compound; symmetry; system; functional; result
HP1-silicon disulfide; -; -2.4% axial strain in the [001] direction; GLLB-SC; electron effective mass 0.70 electron masses
SrAl2HfO6; R32, rhombohedral; -; PBEsol; theoretical smallest direct gap 3.693 eV
Sc4RuAg3; P4/mmm, tetragonal; -; PBEsol; "elastic constant C33 124.0 GPa; elastic constant C44 48.34 GPa; Poisson's ratio (Hill average) 0.331; longitudinal speed of sound in a polycrystal 4.780 km/s; transverse speed of sound in a polycrystal 2.403 km/s; elastic Debye temperature 303.6 K"
ZrPd5Ga; P4/mmm, tetragonal; -; r2SCAN; "lattice constant a 4.019 Å; lattice constant c 6.977 Å; density 10.21 g/cm³; mean distance to the nearest neighbour 2.602 Å; shortest distance from Ga to its first shell of neighbours 2.517 Å; longest distance from Ga to its first shell of neighbours 2.517 Å"